DFT results

We ran r2SCAN+rVV10, against HSE06's band edges on the point defect Cr$_{Ta}$ in As3 Ba3 O1 Ta1 (Pnma) and found that its defect's donor level, below the conduction-band bottom is 1.25 eV, its defect's acceptor level, above the valence-band top is 0.71 eV and its defect's deepest level, from the nearer band edge is 0.71 eV.